First-principles data

## Cu2ZnSnO4 (space group P-3m1), -2.4% biaxial strain in the (0001) plane, other dimensions held
GGA-PBE results
remark: doubtful: the smearing may have much effect on the result
DOS near E<sub>F</sub> (about ±0.2 eV): 0.547 states/eV per atom
largest atomic spin magnetic moment: 0.002 μB

## PbSi2CGe2 (space group P3m1)
r²SCAN results
DOS near E<sub>F</sub> (about ±0.2 eV): 0.259 states/eV per atom

## Al<sub>2</sub>Ga (space group P-3m1), biaxially strained by +2.4% in the (0001) plane
r²SCAN results
DOS near E<sub>F</sub> (about ±0.2 eV): 0.348 states/eV per atom
average v<sub>F</sub>: 14.52 10⁵ m/s

## FeCo4Ni (space group P3m1)
r²SCAN results
DOS near E<sub>F</sub> (about ±0.2 eV): 0.645 states/eV per atom
spin polarization around the Fermi energy: -60.66 %
largest atomic spin magnetic moment: 2.703 μB

## TaN (space group P63/mmc)
optB88-vdW results
DOS near E<sub>F</sub> (about ±0.2 eV): 0.168 states/eV per atom
average v<sub>F</sub>: 4.044 10⁵ m/s

## RbScCuN2 (space group P-4m2)
PW91 results
DOS near E<sub>F</sub> (about ±0.2 eV): 0.699 states/eV per atom
largest atomic spin magnetic moment: 0.000 μB

## ordered W<sub>0.5</sub>Mo<sub>0.5</sub>N (space group Pmm2), biaxially strained by -0.5% in the (010) plane
DFT-LDA results
DOS near E<sub>F</sub> (about ±0.2 eV): 0.494 states/eV per atom
average v<sub>F</sub>: 5.783 10⁵ m/s
energy relative to the unstrained structure: 1.334 meV/atom
mean in-plane stress σ<sub>∥</sub> (positive = tensile): -3.581 GPa

## Re (space group P6<sub>3</sub>/mmc), under uniaxial strain of +2% in the [0001] direction
r²SCAN results
DOS near E<sub>F</sub> (about ±0.2 eV): 0.662 states/eV per atom
average v<sub>F</sub>: 5.859 10⁵ m/s
energy relative to the unstrained structure: 10.76 meV/atom
uniaxial normal stress (compression negative): 11.60 GPa

## ZrPt3Si3Ge (space group Pm), +2% biaxial strain in the (001) plane
GGA-PBE results
DOS near E<sub>F</sub> (about ±0.2 eV): 0.389 states/eV per atom

## NiPd (space group P-6m2)
AM05 results
DOS near E<sub>F</sub> (about ±0.2 eV): 1.923 states/eV per atom
average v<sub>F</sub>: 2.199 10⁵ m/s
spin polarization around the Fermi energy: -82.29 %
largest atomic spin magnetic moment: 0.869 μB

## Ni<sub>2</sub>PdSn (space group Fm-3m)
SCAN results
DOS near E<sub>F</sub> (about ±0.2 eV): 0.560 states/eV per atom
average v<sub>F</sub>: 6.036 10⁵ m/s

## PtRu (space group P-6m2)
r2SCAN+SOC results
DOS near E<sub>F</sub> (about ±0.2 eV): 1.286 states/eV per atom
average v<sub>F</sub>: 3.580 10⁵ m/s

## SnPb3C2Ge2 (space group P3m1)
DFT-LDA results
DOS near E<sub>F</sub> (about ±0.2 eV): 0.331 states/eV per atom

## Mn3NiN (space group Pm-3m), +1.5% uniaxial strain along [001]
GGA-PBE results
DOS near E<sub>F</sub> (about ±0.2 eV): 0.942 states/eV per atom
spin polarization around the Fermi energy: -5.42 %
largest atomic spin magnetic moment: 2.430 μB

## CuO<sub>3</sub>Si (space group Pmn2<sub>1</sub>), under an applied pressure of 1 GPa
PBE+D3(BJ) results
DOS near E<sub>F</sub> (about ±0.2 eV): 0.369 states/eV per atom

## MgNiZn (space group Imma), under an applied pressure of 6 GPa
r²SCAN results
DOS near E<sub>F</sub> (about ±0.2 eV): 0.400 states/eV per atom